Calculated properties

Crystal  Space group  Method  Result
NaNpTiO₅  C2/c  DFT-r2SCAN  abs(m_spin) on Np (SOC) 1.66 Bohr magnetons; total spin magnetic moment with spin-orbit coupling 1.89 μB per formula unit
RuSbO₄  P2/c  DFT-r2SCAN  abs(m_spin) on Ru (SOC) 0.62 Bohr magnetons
skutterudite EuOs₄Sb₁₂  -  r2SCAN+rVV10  abs(m_spin) on Eu (SOC) 6.82 Bohr magnetons; total spin magnetic moment with spin-orbit coupling 6.07 μB per formula unit
MnAu₅  Cmmm  DFT-r2SCAN  abs(m_spin) on Mn (SOC) 4.35 Bohr magnetons
Fe2Pd8Te  C2/m  DFT-r2SCAN  abs(m_spin) on Fe (SOC) 3.51 Bohr magnetons; total spin magnetic moment with spin-orbit coupling 8.36 μB per formula unit
CrCoPt6  P4/mmm  DFT-r2SCAN  abs(m_spin) on Cr (SOC) 3.25 Bohr magnetons; abs(m_spin) on Co (SOC) 2.31 Bohr magnetons
ZrTiTe₃  P2₁/m  r2SCAN+rVV10  abs(m_spin) on Ti (SOC) 0.77 Bohr magnetons
CeBi₃S₆  P2₁/m  r2SCAN+rVV10  abs(m_spin) on Ce (SOC) 0.95 Bohr magnetons
UPd₂Ga  Pnma  DFT-r2SCAN  abs(m_spin) on U (SOC) 2.27 Bohr magnetons
CrRh₂Pt  I4̄m2  DFT-r2SCAN  abs(m_spin) on Cr (SOC) 2.86 Bohr magnetons
SrGdAgTe₃  Cmcm  r2SCAN+rVV10  abs(m_spin) on Gd (SOC) 7.00 Bohr magnetons
La₂NpO₆  C2/m  r2SCAN+U  abs(m_spin) on Np (SOC) 0.92 Bohr magnetons; total spin magnetic moment with spin-orbit coupling 0.95 μB per formula unit
U₂PtSi₂  C2/m  DFT-r2SCAN  abs(m_spin) on U (SOC) 1.17 Bohr magnetons
CsMnPuF₆  P312  r2SCAN+U  abs(m_spin) on Mn (SOC) 4.27 Bohr magnetons; abs(m_spin) on Pu (SOC) 4.23 Bohr magnetons; total spin magnetic moment with spin-orbit coupling 0.14 μB per formula unit
TlGdMo₂O₈  P3̄m1  DFT-r2SCAN  abs(m_spin) on Gd (SOC) 6.83 Bohr magnetons; total spin magnetic moment with spin-orbit coupling 6.97 μB per formula unit
VSn  I4/mmm  DFT-r2SCAN  abs(m_spin) on V (SOC) 1.40 Bohr magnetons
Na₂CaIrO₄  P2/m  DFT-r2SCAN  abs(m_spin) on Ir (SOC) 0.42 Bohr magnetons
(NO₂)IrF₆  Cmmm  r2SCAN+rVV10  abs(m_spin) on Ir (SOC) 0.78 Bohr magnetons; abs(m_spin) on F (SOC) 0.09 Bohr magnetons
Sr₂CoCmO₆  P1̄  r2SCAN+U  abs(m_spin) on Co (SOC) 2.75 Bohr magnetons; magnitude of the Cm spin magnetic moment with spin-orbit coupling 4.89 Bohr magnetons
Rb₄Mn₃SnCl₁₂  Im3̄m  r2SCAN+U+rVV10  abs(m_spin) on Mn (SOC) 4.41 Bohr magnetons
cesium hexafluororhenate(IV)  P3̄m1  DFT-r2SCAN  abs(m_spin) on Re (SOC) 1.45 Bohr magnetons
Tl₂VF₆  C2/m  r2SCAN+U  abs(m_spin) on V (SOC) 0.78 Bohr magnetons; total spin magnetic moment with spin-orbit coupling 1.00 μB per formula unit
NaEuIrH₆  F4̄3m  DFT-r2SCAN  abs(m_spin) on Eu (SOC) 6.72 Bohr magnetons; total spin magnetic moment with spin-orbit coupling 6.98 μB per formula unit
MnCoIrGe  F4̄3m  DFT-r2SCAN  abs(m_spin) on Mn (SOC) 3.47 Bohr magnetons; abs(m_spin) on Co (SOC) 1.49 Bohr magnetons; abs(m_spin) on Ir (SOC) 0.19 Bohr magnetons; total spin magnetic moment with spin-orbit coupling 5.02 μB per formula unit
CsPbPuCl₆  C2  r2SCAN+U  abs(m_spin) on Pu (SOC) 4.56 Bohr magnetons; total spin magnetic moment with spin-orbit coupling 4.85 μB per formula unit
K₂PuO₂F₄  C2/m  DFT-r2SCAN  abs(m_spin) on Pu (SOC) 1.52 Bohr magnetons; total spin magnetic moment with spin-orbit coupling 1.88 μB per formula unit
Ti₂FeIr₂CuGa₂  P4̄m2  DFT-r2SCAN  abs(m_spin) on Fe (SOC) 2.25 Bohr magnetons
TlAgFeCl₅  C2/c  r2SCAN+U+rVV10  abs(m_spin) on Fe (SOC) 3.87 Bohr magnetons
NbW₃Fe₈  P3m1  DFT-r2SCAN  abs(m_spin) on Fe (SOC) 2.63 Bohr magnetons; total spin magnetic moment with spin-orbit coupling 20.49 μB per formula unit
Cu₂RhTeO₆  P1̄  DFT-r2SCAN  abs(m_spin) on Cu (SOC) 0.38 Bohr magnetons; total spin magnetic moment with spin-orbit coupling 0.99 μB per formula unit
Tl₃CrNp₂S₆  C2/m  DFT-r2SCAN  abs(m_spin) on Cr (SOC) 3.08 Bohr magnetons; abs(m_spin) on Np (SOC) 3.37 Bohr magnetons
Rb₂Tl₃PuO₆  C2/m  r2SCAN+U  abs(m_spin) on Pu (SOC) 1.09 Bohr magnetons